r2SCAN+rVV10 gives CNTi2 (No. 166) a density of states within about 0.4 eV of the Fermi energy of 0.319 states/eV per atom.
DFT-r2SCAN gives Cu2Ru2YZr (No. 156) a density of states within about 0.4 eV of the Fermi energy of 0.824 states/eV per atom.
PW91 predicts that AgPdZn2 (No. 10) has a density of states within about 0.4 eV of the Fermi energy of 0.282 states/eV per atom.
DFT-r2SCAN gives PtNiGe (Pmmn) a density of states within about 0.4 eV of the Fermi energy of 0.443 states/eV per atom.
DFT-r2SCAN predicts that Ag3In2Ni (No. 6) has a density of states within about 0.4 eV of the Fermi energy of 0.383 states/eV per atom.
r2SCAN+rVV10 gives Pd_Pt (4-fold site) in LaPt2Si2 (No. 129) (25% Pd-doped) a density of states within about 0.4 eV of the Fermi energy of 0.444 states/eV per atom.
rSCAN predicts that zirconium nitride (No. 194) (biaxially strained by +1.5% in the (0001) plane) has a density of states within about 0.4 eV of the Fermi energy of 0.242 states/eV per atom.
DFT (LDA) predicts that Nb2O6PbSr (No. 225) has a density of states within about 0.4 eV of the Fermi energy of 0.300 states/eV per atom, a Voigt–Reuss–Hill shear modulus of 67.83 GPa, a Young's modulus (Voigt–Reuss–Hill average) of 183.8 GPa, a Poisson's ratio (Voigt–Reuss–Hill average) of 0.355, a polycrystalline longitudinal elastic wave velocity v_l of 6.355 km/s and a transverse wave speed c_T in a polycrystalline solid of 3.013 km/s.